First-principles data

According to r²SCAN-D4//ωB97X-D3(BJ), the dissociation of BO2 into BO and O in the gas phase (remark: not checked against measurements) has an energy required to break the bond at T = 0 K of 5.79 eV.

At the rev-vdW-DF2//r²SCAN+rVV10 level, GaEt3 adsorbed on Si0.5Ge0.5(100)-(2×1), with one H on each dimer atom (coverage 0.82 × 10¹⁴ cm⁻², molecular state) (remark: not checked against measurements; one random arrangement of the alloy) shows an adsorption energy (negative if bound) of -0.60 eV.

At the r²SCAN + a Boltzmann size-effect model level, A15 Mo3Al in Pm-3n ((001) top surface, current along [100], single crystal with fully diffuse surfaces) (remark: not checked against measurements; its bulk resistivity comes from a calculation that missed its lab check) shows a line resistivity at 295 K (5 nm CD, aspect ratio 1) of 60.9 μΩ·cm, a line resistivity at 295 K (10 nm CD, aspect ratio 1) of 40.1 μΩ·cm and a line resistivity at 295 K (20 nm CD, aspect ratio 1) of 30.0 μΩ·cm.

At the transition-state theory on rev-vdW-DF2//r²SCAN+rVV10 level, the reaction N-H* + Ru(PhEt)(Et-chd) → N-Ru(Et-chd)(PhEt·H)* (Ru(PhEt)(Et-chd) = (1-ethyl-1,4-cyclohexadiene)(ethylbenzene)ruthenium) at a full inhibitor layer of acetic acid (bound by AcOH + NH2* → C2H3O2* + NH3; 4.3 per nm²), less one molecule per cell, on a-Si3N4 with an areal density of 4.3 per nm² for NH2 and 4.3 per nm² for NH (1.16 nm² supercell, gas pressure 10 Pa) (remark: not checked against measurements; a spectator ligand has slipped on or left its metal; an unconfirmed saddle; crowded by its periodic images; its edge-sharing tetrahedra may be unusually reactive; one patch of a glass that a learned potential made; the slab has a lower form; with estimated vibrations) shows a log k (base 10, k in s⁻¹) for the surface reaction from the adsorbed state at 250 °C of -12.3.

According to DFT-r2SCAN, Al replacing Ti at the coherent interface between C54-TiSi2(001) and O-terminated α-quartz SiO2(0001) (one solute per 0.59 nm² of interface, 1:1 surface-cell match, rotation angle 0.1°, SiO2 under -2.9% and -3.4% in-plane strain, a shortest, c longest) (remark: not checked against measurements; an idealized interface, with no sites tried inside the SiO2; the fracture surfaces are metastable; the host has moments that may be an artifact; the conductor would break within itself first; the bare oxygen-rich face may have a lower form) has a surface segregation energy of a substitutional solute from bulk TiSi2 onto the TiSi2 fracture surface (< 0 when bound) of -3.16 eV.

According to PBEsol on HSE06 geometries, Os on Ga's site in InGaZnO4 in P2/m (Ga and Zn ordered in rows, charge +3, spin 1, about Cs symmetry, nucleus: Os with 5 O at 1.76 to 2.06 Å, part of the defect and with the most spin) has a ∫(ρ↑ − ρ↓) dV over the atom's Voronoi cell of 1.082 electrons.

At the r²SCAN+rVV10 level, Mn on Mo's site in 2H-MoS2 in P63/mmc (remark: this charge state isn't settled) shows a Bader charge of the Mn atom in charge state +1 of 0.97 e.

According to PBE0-D3(BJ)//ωB97X-D3(BJ), the gas-phase dissociative electron attachment e⁻ + MoCl5(SMe) → MoCl5⁻ + SMe (remark: not checked against measurements) has a 0 K thermochemical threshold energy of -3.25 eV.

According to ωB97M-V//ωB97X-D3(BJ), the gas-phase dissociation CoCl2(NHMe2)⁺ → CoCl(NHMe2) + Cl⁺ (remark: not checked against measurements) has a dissociation energy at 0 K of 7.61 eV.

According to HSE06 ΔSCF on r²SCAN geometries, a random atom in amorphous In-Ga-Zn oxide (In:Ga:Zn = 2:2:1) (defect-free) (remark: not checked against measurements; a learned potential made the glass) has an O 1s core-level binding energy shift relative to the O average in the defect-free film, averaged over the 4 sites bonded to 3 In and 1 Ga of 0.25 eV, an O 1s core-level binding energy shift relative to the O average in the defect-free film, averaged over the 6 sites bonded to 3 In and 1 Zn of -0.02 eV, an O 1s core-level binding energy shift relative to the O average in the defect-free film, averaged over the 13 sites bonded to 1 In and 2 Ga of 0.37 eV, a mean shift in O 1s core-electron binding energy (ΔCEBE) across the 3 sites whose first coordination shell is 1 In, 2 Ga and 1 Zn, measured from the O average in the defect-free film of 0.43 eV, a mean shift in O 1s core-electron binding energy (ΔCEBE) across the 8 sites whose first coordination shell is 1 In, 1 Ga and 1 Zn, measured from the O average in the defect-free film of -0.36 eV and a mean shift in O 1s core-electron binding energy (ΔCEBE) across the 3 sites whose first coordination shell is 1 In, 1 Ga and 2 Zn, measured from the O average in the defect-free film of 0.62 eV.

At the r²SCAN + Landauer transport level, the asymmetric 19.1° tilt grain boundary about [0001], (2 -3 1 0)/(1 -1 0 0) in hcp Ru (remark: this method missed its lab check) shows an areal resistance of 0.681 fΩ m², an average reflection probability R for electrons incident from the (2 -3 1 0) grain of 50.1 %, an average reflection probability R for electrons incident from the (1 -1 0 0) grain of 48.6 % and an area-normalized Landauer conductance of 0.7246 ×10¹⁵ S/m².

According to HSE06 + Boltzmann transport with a constant mean free path, Ni5Ge3 in No. 15 (r2SCAN-relaxed structure, c < b < a) (remark: not checked against measurements) has a three-axis average of the transverse orbital MR at a field-mean free path product of 100 T nm of 4.1 %, a three-axis average of the transverse orbital MR at a field-mean free path product of 1000 T nm of 85 %, a longitudinal orbital MR (three-axis average, field × mean free path = 100 T nm) of 2.1 % and a longitudinal orbital MR (three-axis average, field × mean free path = 1000 T nm) of 35 %.